First-principles data

* Heusler MnCo$_{2}$Ge, transition: Curie: r²SCAN linear response, Monte Carlo Curie temperature from linear response 1087 K [lab value: Curie temperature = 905 K]
* perovskite CrYO$_{3}$: Meep, on r²SCAN+U with the gap of HSE06 extinction ratio of the wire-grid polariser at a wavelength of 193 nm 20.7 dB, pass-axis transmittance of the wire grid at 193 nm 28 %
* CoLaSiN [P4/nmm, tetragonal]: r2SCAN average interband ε$_{2}$ from 800 to 2500 nm 9.0, spectrally averaged (700–1350 nm) volume-normalised absorption of a small nanosphere in water 9.0 μm² per μm³, spectrally averaged (400–700 nm) volume-normalised absorption of a small nanosphere in water 13.9 μm² per μm³
* NbCrSr$_{2}$O$_{6}$ [P6$_{3}$/mmc, hexagonal]: r²SCAN+U total magnetic moment per atom 0.0 μB per atom
* ordered Mg$_{0.5}$Zn$_{0.5}$SiAs$_{2}$ [I$\bar{4}$, tetragonal], temperature: 600, bands: hse06, carriers: holes, doping: 19: perturbation theory (r²SCAN) high-frequency dielectric constant ε$_{∞}$ used in the AMSET calculation 9.9
* Y3Cu3Sb4 [I-43d]: r²SCAN0 E$_{form}$ -0.9 eV/atom
* V$_{2}$NbB$_{6}$ [P6/mmm, hexagonal], spin-orbit: if heavy: r2SCAN phonon-limited resistivity at 300 K along the most conductive direction (r2SCAN, with any spin-orbit correction) 10.06 μΩ-cm, resistivity along the most resistive direction divided by that along the least resistive (r²SCAN, any spin-orbit correction included) 1.18, phonon-limited resistivity at 77 K from the Ziman formula (r2SCAN, including any spin-orbit correction) 0.57 μΩ-cm, (1/ρ)(dρ/dT) of the phonon-limited resistivity at 300 K in r2SCAN with any SOC correction 0.472 % per K, τ$_{Drude}$ (300 K, r2SCAN, SOC-corrected where applicable) 12.6 fs, unscreened plasma frequency (r2SCAN, spin-orbit corrected where applicable) 6.05 eV
* Cu$_{2}$PbO$_{2}$ [C2/c, monoclinic]: Boltzmann equation in r²SCAN coherence fraction κ$_{C}$/(κ$_{P}$ + κ$_{C}$) at 300 K from r2SCAN BTE calculations 5.74 %, ratio of κ$_{L}$ in the most conductive direction to that in the least conductive at 300 K (Boltzmann transport, r²SCAN) 1.36, 300 K lattice thermal conductivity (LTC) in the lowest-κ direction from r2SCAN Boltzmann transport calculations 2.53 W m-1 K-1, mean ratio of phonon line width to phonon frequency at 300 K (DFT-BTE, r2SCAN) 2.23 %, BTE-calculated mean phonon thermal conductivity κ$_{ph}$ at 300 K using the r²SCAN functional 2.83 W m-1 K-1